Calculations on Te on the Cl site (TeCl) in a sheet of YCl (1 in 18) with AM05 (remark: doubtful) yield a work function φ of 4.5 eV. With DFT (r2SCAN), we obtain for the (11-20) trigonal ZnMgSe2 surface (#156) (6.2 Å film) an EA of 3.2 eV. With PBE+D3(BJ), we obtain for trigonal Pt3SnS2Se6 (#156) (remark: doubtful: it relaxed to a cell whose proportions differ from the given one's by over 8%) a heat of formation of -0.4 eV per atom. Calculations on the (100) surface of W3Mo2 (C2/m) (12.8 Å film) with DFT-PBE yield a work function φ of 4.3 eV. With DFT-PBE, we obtain for Sb on the S site (SbS) in trigonal Mg3SSe2 (#156) (1 in 4) a lattice parameter a of 4.204 Å, a c-axis lattice parameter of 10.39 Å, an average of the 4 shortest interatomic distances from the doping site of 2.787 Å and a relative variation of the volume per atom of 3.727 %. With DFT-PBEsol, we obtain for ZrReSi (P-62m) a volume per atom of 16 Å3/atom. With DFT (LDA), we obtain for a 2D slab of hexagonal WSeTe (#186) (1 layer) (remark: doubtful) an EA of 4.2 eV. Calculations on the (010) orthorhombic MoTi surface (#65) (6.9 Å film) with WC yield a DOS near EF (about ±0.2 eV) of 1.231 states/eV per atom. With DFT-PBEsol, we obtain for the (11-20) hexagonal Co3Ge2 surface (#187) (3.9 Å film) a DOS near EF (about ±0.2 eV) of 1.267 states/eV per atom, a degree of spin polarisation around EF of -45.99 % and a maximum local spin moment of 1.113 Bohr magnetons. Calculations on Au on the Ru site (AuRu) in cubic Ru3Ta (#221) (1 in 24) with DFT-PBEsol yield a DOS near EF (about ±0.4 eV) of 1.054 states/eV per atom. With DFT-PBE, we obtain for the (110) tetragonal AlScN2 surface (#123) (6.5 Å film) a surface energy γ of 1.0 J m⁻². Calculations on the (11-20) hexagonal LiBC surface (#194) (8.2 Å film) with DFT (r2SCAN) yield an EA of 3.2 eV.